Computed values

Calculations on a defect pair of Hf-site Zr and O-site S in m-HfO₂ (charge -1, spin 1/2, on the O site with 3 Hf at a mean 2.08 Å, about C1 symmetry, nucleus: O with 3 Hf at 2.13 to 2.25 Å and 1 Zr at 2.18 Å, 2.18 Å from the atom with the most spin) with DFT-HSE06 yield a ¹⁷O Fermi contact term of 1.18 MHz, a ¹⁷O dipolar hyperfine coupling T (A∥ = a_iso + 2T) of -6.20 MHz, an eQV_zz/h at the ¹⁷O nucleus of -0.50 MHz, a η_EFG of 0.25, a N↑ − N↓ in the atom's Voronoi cell of 0.069 electrons and a site-projected net spin of p character (PAW sphere) of 0.014 electrons.
Calculations on Al-site Bi in sapphire (Al₂O₃) (charge +1, spin 1/2, about C3 symmetry, nucleus: O with 4 Al at 1.83 to 2.00 Å, 4.2 Å from the atom with the most spin, mean of 3 alike) with r²SCAN on HSE06 geometries (remark: in a test radical the isotropic part was over 25% off the all-electron value) yield a ¹⁷O Fermi contact term of -6.46 MHz and a ¹⁷O dipolar hyperfine coupling T (A∥ = a_iso + 2T) of -2.29 MHz.